Computed values

crystal; symmetry; functional; calculated band gap [eV]
NbW2Sb; P4_2/mmc; HSE06 hybrid DFT; 0.00